We ran HSE06 ΔSCF on r2SCAN+rVV10 geometries on an O atom (in CrHO3; bonded to H and Cr; accepting an H bond from O, donating an H bond to O) of the adsorbed product of the step O-CrO2Cl* + H2O → O-CrO2(OH)* + HCl (earlier: CrO2Cl2 binds at O-H and loses Cl as HCl) on α-cristobalite SiO₂(101) surface with 4.9 single silanol groups per nm² (at a coverage of 0.61/nm²) (remark: its lab check passed, but had no case like this; the product may have lower forms; less sure, as electrons probably drifted into a level that the hole pulls down) and found that its E_B(O 1s) (adsorbate-free surface E_vac = 0, calibrated to one experimental line) is 537.87 eV and its E_B(O 1s) − E_B(substrate O 1s) is -0.08 eV. When a surface O atom (bonded to 3 Hf; 3.2 Å below the adsorbate-free surface's top heavy atom; one of 2 alike) beside intact adsorbed Ta(NMe2)5 on fluorinated monoclinic HfO₂(1̄11) with a surface F density of 18.3 × 10¹⁴ cm⁻² (at a coverage of 0.76/nm²) is calculated with HSE06 ΔSCF on r2SCAN+rVV10 geometries (remark: its lab check passed, but had no case like this; the surface is metastable, as it has a lower form; a bond of the surface opens), the E_B(O 1s) (adsorbate-free surface E_vac = 0, calibrated to one experimental line) is 537.73 eV and the E_B(O 1s) − E_B(substrate O 1s) is -0.22 eV. We ran HSE06 ΔSCF on r2SCAN+rVV10 geometries on a surface O atom (bonded to 2 Al, and to Si of the adsorbate; 0.1 Å above the adsorbate-free surface's top heavy atom) beside reacted SiMe2Cl2 (split into C2H6ClSi (on O) and Cl (on Al)) on clean (0001)-oriented α-Al₂O₃ surface (at a coverage of 0.73/nm²) (remark: its lab check passed, but had no case like this; other products may be lower) and found that its E_B(O 1s) (adsorbate-free surface E_vac = 0, calibrated to one experimental line) is 536.89 eV and its E_B(O 1s) − E_B(substrate O 1s) is 1.66 eV.